Formula, System, Functional, Remark, Zn 2p3/2 BE shift from the substrate signal [eV], Initial-state contribution to the substrate-referenced zinc 2p3/2 binding-energy shift [eV], Final-state term of ΔEB(Zn 2p3/2) relative to the substrate peak [eV]
bare non-crystalline InGaZnO4, "surface Zn atom (bonded to 3 O; 1.7 Å below the adsorbate-free surface's top heavy atom) beside intact adsorbed SiMe3(NHSiMe3), coverage 0.86 per nm²", r²SCAN ΔSCF on r²SCAN+rVV10 geometries, "its lab check passed, but had no case like this; one small patch, and a learned potential made the glass; a bond of the surface opens", 0.88, 0.87, 0.01